Calculated properties

crystal  space group  system  method  result
ScSi₂  P2₁/m  on the lattice of TiSi2  DFT-PBEsol  lowest optical phonon at the zone centre (negative if imaginary) 201.7 cm⁻¹
Pt₇Ni₂  P3̄1m  +2.4% biaxial strain in the (11-20) plane  SevenNet-0 (machine-learned potential)  lowest optical phonon at the zone centre (negative if imaginary) 37.00 cm⁻¹
V₂MoRe  F4̄3m  on the lattice of V2MoCr  DFT-r2SCAN  lowest optical phonon at the zone centre (negative if imaginary) 235.4 cm⁻¹
BaAl₂O₄  P6₃22  -1.5% uniaxial strain along [1-100]  DFT-PBEsol  lowest optical phonon at the zone centre (negative if imaginary) 42.61 cm⁻¹
In₂Ga₃P₃As₂  R3m  +1% biaxial strain in the (11-20) plane  MACE-MPA-0+D3(BJ) (machine-learned potential)  lowest optical phonon at the zone centre (negative if imaginary) 38.38 cm⁻¹
Sc₄Y₃N₇  Immm  -  PET-OMat-S+D3(BJ) (machine-learned potential)  lowest optical phonon at the zone centre (negative if imaginary) 111.5 cm⁻¹; mean lattice thermal conductivity at 300 K 9.923 W/(m K); mean lattice thermal conductivity at 300 K with a single isotope of each element 9.925 W/(m K)
FrBr₂  C2/m  -  PET-MAD-S 1.6 (machine-learned potential)  lowest optical phonon at the zone centre (negative if imaginary) 21.52 cm⁻¹
Lu2Si2S7  C2/m  -  DFT-PBEsol  lowest optical phonon at the zone centre (negative if imaginary) -158.7 cm⁻¹; mean electronic relative permittivity 6.455; long-wavelength refractive index (mean over directions) 2.541
Au₂In₂Sb  P3̄m1  -1.5% uniaxial strain along [11-20]  DFT-PBEsol  lowest optical phonon at the zone centre (negative if imaginary) 50.12 cm⁻¹
Sr₂Au₂AsPO₈  Amm2  -  MACE-MPA-0 (machine-learned potential)  lowest optical phonon at the zone centre (negative if imaginary) 40.68 cm⁻¹
Rb₂SrCdCl₆  Fm3̄m  -  DFT-PBEsol  lowest optical phonon at the zone centre (negative if imaginary) -56.91 cm⁻¹; mean electronic relative permittivity 2.833; long-wavelength refractive index (mean over directions) 1.683; birefringence (extraordinary less ordinary index) 0.000
NaBO₂  Cmc2₁  -1.5% uniaxial strain along [010]  DFT-r2SCAN  lowest optical phonon at the zone centre (negative if imaginary) 46.42 cm⁻¹